CoCrO4 (space group Cmcm) by r²SCAN+U -> elastic constant C11 219 GPa, elastic constant C12 59.3 GPa, elastic constant C13 64.9 GPa, elastic constant C22 121 GPa, elastic constant C23 34.3 GPa, elastic constant C33 107 GPa
YPt₈P₂ (space group C2/m) by r2SCAN meta-GGA -> elastic constant C46 0.7 GPa
Fe₂Te (space group P-3m1) by r²SCAN+rVV10 -> elastic constant C11 125 GPa, elastic constant C12 47.0 GPa, elastic constant C13 11.2 GPa, elastic constant C33 46.6 GPa, elastic constant C44 12.7 GPa, elastic constant C14 6.9 GPa
Cr₂MnGeN (space group Pmm2) by r2SCAN meta-GGA -> elastic constant C44 44.3 GPa, elastic constant C55 19.1 GPa, elastic constant C66 47.8 GPa
FeW(PO4)2 (space group P21/m) by r²SCAN+U -> elastic constant C11 88.1 GPa, elastic constant C12 23.5 GPa, elastic constant C13 50.0 GPa, elastic constant C22 156 GPa, elastic constant C23 15.7 GPa, elastic constant C33 101 GPa
AgCuF₃ (space group P2₁/c) by r2SCAN meta-GGA -> elastic constant C46 2.1 GPa
ScPt₅Ge (space group P4/mmm) by r2SCAN meta-GGA -> elastic constant C11 306 GPa, elastic constant C12 179 GPa, elastic constant C13 155 GPa, elastic constant C33 302 GPa, elastic constant C44 86.8 GPa, elastic constant C66 124 GPa
Zn₂P₂Se₆ (space group R-3) by r²SCAN+rVV10 -> elastic constant C11 107 GPa, elastic constant C12 37.9 GPa, elastic constant C13 8.0 GPa, elastic constant C33 31.9 GPa, elastic constant C44 7.7 GPa, elastic constant C14 -0.1 GPa